DFT results

- In3GaPSb3 [R3m], neutral Sb vacancy defect (next to 1 Ga and 3 In), 32-atom simulation cell: HSE density of states within about 0.4 eV of the Fermi level 0.106 states/eV per atom